Cs2PbCl2IBr in Fmm2 by DFT-r2SCAN -> mixing enthalpy with respect to I4/mmm Cs₂PbCl₂Br₂ and I4/mmm Cs₂PbCl₂I₂ 2.388 meV/atom